Simulation summary

crystal & symmetry & method & remark & highest zone-center phonon [cm⁻¹] \\
\hline
Fe$_{3}$CoB$_{2}$ & #42 & DFT-r2SCAN & without LO-TO splitting & 580 \\
Ba$_{2}$Cu$_{3}$S$_{5}$ & #65 & DFT-PBEsol & without LO-TO splitting & 358 \\
Y$_{2}$CuZnBi$_{2}$O$_{2}$ & #115 & DFT-r2SCAN & without LO-TO splitting & 492 \\
Ca$_{2}$CuZn & #160 & r2SCAN+D3(BJ) & without LO-TO splitting & 208 \\